Computed values

1. Ca₇Ge₁₂O₃₂Sn [Cm, No. 8]: HSE06 bandgap calculated with spin–orbit coupling (SOC) 3.16 eV, theoretical density 4.83 g/cc, energy relative to competing phases 40 meV per atom
2. AlAsO₄(310) surface [I4₁md, No. 109]: r2SCAN+rVV10 surface formation energy 1.60 J/m²
3. BO₄Ta [I4₁/amd, No. 141]: r²SCAN theoretical density 8.00 g/cc, cohesive energy (E_coh) 7.18 eV atom⁻¹ [experiment: density 7.86 g/cm³ (behierite)]
4. Nb₃O₇ [C2/m, No. 12]: r²SCAN (remark: the magnetic order is undecided) total magnetic moment per atom 0.07 μ_B/atom
5. ErInNi(112̄1) surface [P6̄2m, No. 189], spin polarisation off: r²SCAN surface formation energy 1.24 J/m²
6. B2AsP [Cmmm]: HSE06 theoretical bandgap energy 1.17 eV
7. Ga₇LaNi [Cmcm, No. 63]: r²SCAN total magnetic moment per atom 0.00 μ_B/atom
8. Pd5B2 [C2/c], (311) surface: r²SCAN work function φ 4.82 eV
9. Mg₃N₃Sc [R3̄, No. 148]: HSE06 theoretical bandgap energy 3.21 eV
10. COTi₂ [Fd3̄m, No. 227]: r²SCAN incompressibility 241 GPa
11. CuGeAsTe [P2/m]: r2SCAN+rVV10 cell volume per atom 23.8 Å³ per atom
12. Ba2PbGe2O7 [P-1]: r2SCAN+rVV10 theoretical bandgap energy 3.82 eV
13. Cd₁₁Hg₆S₁₂Se₆Sn [P1, No. 1]: r2SCAN+rVV10 cell volume per atom 26.4 Å³ per atom
14. C₃Mo₂W [P6̄2m, No. 189]: r²SCAN theoretical density 10.99 g/cc, energy relative to competing phases 1 meV per atom, cohesive energy (E_coh) 7.18 eV atom⁻¹, total DOS at the Fermi energy 0.18 per eV per atom
15. Ir₈O₃Sn₃Ti₁₃ [R3̄m, No. 166]: r²SCAN cell volume per atom 15.1 Å³ per atom
16. Tb15PdP14 [I4/m]: r²SCAN (remark: 4f levels left out) theoretical bandgap energy 0.00 eV
17. BaP₄Si₃Zn [P2₁/m, No. 11]: vdW-DF-cx theoretical density 3.28 g/cc, energy relative to competing phases 67 meV per atom
18. I₈In₂Sr [C2/m, No. 12]: r2SCAN+rVV10, harmonic r2SCAN frequency of the lowest optical mode at Γ (negative values denote imaginary frequencies) 22 cm^-1, frequency of the top phonon branch at Γ at the r2SCAN level, ignoring LO-TO splitting 197 cm^-1, lowest r2SCAN vibrational frequency among modes that double the unit cell (negative for an imaginary mode) 12 cm^-1, max. imag. phonon freq. (r2SCAN, listed as negative, 0 if none) 0 cm^-1, upper limit of the r2SCAN phonon spectrum 207 cm^-1, mean vibrational frequency from the r²SCAN functional 82 cm^-1
19. Be₃O₈P₂ [C2/c, No. 15], interstitial Au atom: r2SCAN, against HSE06's band edges donor ionisation energy (E_C − E_D) 3.80 eV, acceptor CTL w.r.t. VBM 4.80 eV, deepest defect level measured from the nearest band edge 3.80 eV
20. Al₄Ba₆Lu₂O₁₅(101) surface [P2/c, No. 13]: r²SCAN surface formation energy 1.08 J/m²
21. ordered Mg₀.₇₅Zn₁.₂₅PtO₄ [Cm, No. 8]: r²SCAN theoretical density 7.69 g/cc, energy relative to competing phases 20 meV per atom, cohesive energy (E_coh) 4.40 eV atom⁻¹
22. In7Ga8Al16IrO48 [P1]: HSE06 bandgap calculated with spin–orbit coupling (SOC) 2.30 eV, theoretical density 4.94 g/cc, energy relative to competing phases 104 meV per atom
23. B₈Hf₅Pb₂(0001) surface [R3̄m, No. 166]: r²SCAN work function φ 4.53 eV
24. Ac₂BiO₂(312) surface [Cmce, No. 64]: r²SCAN surface formation energy 0.69 J/m²
25. GaSiTe [P3̄m1, No. 164]: r2SCAN+D4 theoretical density 4.66 g/cc, energy relative to competing phases 26 meV per atom
26. Ta3Co2Au3 [P2/m]: r²SCAN shear modulus μ 56 GPa, tensile modulus 154 GPa
27. CCl₂NSc₃ [R3m, No. 160]: r2SCAN+rVV10 exfoliation energy per unit area 17.3 meV/Å²
28. Ba₂Ge₂SeSi₂Sr [Ima2, No. 46]: r2SCAN+rVV10 total magnetic moment per atom 0.00 μ_B/atom
29. Th2Ta2O9 [C2221]: HSE06 theoretical minimum direct energy gap 4.95 eV
30. scheelite-type CaMoO₄ [I4₁/a, No. 88]: r²SCAN r2SCAN electronic dielectric constant 3.75
31. PtS₆Te₂₄Zn₂₉ [C2, No. 5]: HSEsol (remark: the magnetic order is undecided) total magnetic moment per atom 0.03 μ_B/atom
32. CSi [Pnnm, No. 58]: a calculation of effective masses (r2SCAN on HSE06's structure, without spin-orbit coupling) separation ΔE between the top valence band and the next lower band at the hole band edge 0.02 eV